Q: What does DFT-r2SCAN give for cubic TaFe₃ (Fm-3m)?
A: The ε′(633 nm) is 3.7 and the imaginary part of the dielectric constant at a wavelength of 633 nm is 28.